DFT results

| Formula | Symmetry | Theory | Remark | Debye characteristic temperature from elastic data [K] |
|---|---|---|---|---|
| YTi3B8 | P6/mmm, hexagonal | PET-OMAD-S (machine-learned potential) | - | 1031 |
| AgSbSe3 | Cmcm, orthorhombic | PBEsol | - | 172.5 |
| Ca2PI | P-3m1, trigonal | PBEsol | - | 223.9 |
| SnHg2Se2Te | Imm2, orthorhombic | r2SCAN | doubtful: it relaxed to a cell whose proportions differ from the given one's by over 8% | 125.8 |